Calculated properties

| crystal | space group | system | theory | electron affinity [eV] |
|---|---|---|---|---|
| orthorhombic GaAl₄AsSb₄(100) surface | Imm2 | 4.3 Å film | hybrid DFT (HSE06) | 3.53 |
| Mg3S2Se | Immm | (100) surface, 3.7 Å film | hybrid DFT (HSE06) | 3.08 |
| monoclinic PbSnS₂(010) surface | C2/m | 6.2 Å film | DFT (LDA) | 4.09 |
| rhombohedral ZnInAsTe(11-20) surface | R3m | 10.7 Å film | DFT-PBEsol | 4.21 |
| rhombohedral CdAt₂ | R-3m | 2D sheet, 1 layer | DFT (LDA) | 3.97 |
| trigonal Sr₂TeBr₂(11-20) surface | P-3m1 | 4.7 Å film | DFT (r2SCAN) | 1.95 |
| monoclinic LaNb₂O₆(110) surface | C2/m | 7.3 Å film | hybrid DFT (HSE06) | 2.84 |
| cubic Cs₂KRhCl₆(110) surface | Fm-3m | 11.2 Å film | SG4 | 3.90 |
| K6O2Se | P-31m | (11-20) surface, 10.3 Å film | r2SCAN+D3(BJ)-ATM | 0.92 |
| Bi₂Sb₂SeSTe₄ | - | 2D sheet | DFT (LDA) | 4.79 |
| LaBiO4 | C2/c | (001) surface, 6.2 Å film | DFT-PBEsol | 4.70 |
| tetragonal Cd₄ZnS₄Te(100) surface | I-4m2 | 6.2 Å film | DFT (r2SCAN) | 3.88 |
| rhombohedral CsRbHCl(11-20) surface | R3m | 9.1 Å film | DFT (LDA) | 1.16 |
| monoclinic In₆P₅As(100) surface | C2 | 12.5 Å film | DFT-PBEsol | 4.19 |
| Cd2ZnTe3 | C2 | (100) surface, 13.5 Å film | r2SCAN+D4 | 3.71 |
| hexagonal SrPdTe(11-20) surface | P-6m2 | 4.6 Å film | hybrid DFT (HSE06) | 2.54 |
| orthorhombic GaAlN₂(100) surface | Pca2₁ | 5.4 Å film | DFT (r2SCAN) | 3.21 |
| orthorhombic Pb₄Se₃Te(100) surface | Imm2 | 12.4 Å film | DFT (LDA) | 4.05 |
| trigonal GeBiTe₃ | P-31m | 2D sheet, 1 layer | HSE06+D3(BJ) | 4.01 |
| InGa2P2Sb | Cm | (010) surface, 4.1 Å film | r2SCAN+D4+SOC | 3.56 |
| In3Al2N4As | R3m | (11-20) surface, 7.0 Å film | r2SCAN+SOC | 4.51 |
| monoclinic Cu₃O₂F₂(010) surface | P2₁/c | 12.0 Å film | hybrid DFT (HSE06) | 4.02 |
| orthorhombic silicon monoselenide | Cmc2₁ | 2D sheet, 3 layers | MVS | 4.24 |
| tetragonal Mg₂HgZn₂Se₅(100) surface | I-4m2 | 8.3 Å film | DFT (r2SCAN) | 4.01 |